With r2SCAN, we obtain for an O atom (bonded to 2 In and 2 Zn; 3.00 Å from the defect) at an O vacancy holding one H (charge -1; as H on metal; the missing O was bonded to 1 In, 1 Ga and 1 Zn; nearest metals Zn at 1.5 Å, Ga at 2.0 Å, In at 2.8 Å, In at 3.2 Å and Ga at 3.3 Å) in InGaZnO4 (amorphous, quench rate = 270 K/ps) (remark: not checked against measurements; a learned potential made the glass; it may ionize in a larger cell; metals trap two of the electrons, and in HSE06 such forms are almost never as stable as charge +1; without the cell's charged background, about 0.2 eV higher per unit of positive charge; with the core hole its sign may differ) an initial-state O 1s core-level shift (CLS) from the mean O binding energy in the defect-free film of 0.19 eV and an O 1s binding energy shift in the initial-state approximation, relative to the same atom without the defect of 0.14 eV.